DFT results

Li2AlInTe4 in I-4, #82 by HSE06 (remark: doubtful: it includes the strain energy of another functional's geometry) => mixing energy relative to LiInTe2 and LiAlTe2 in the I-42d structure -0.883 meV/atom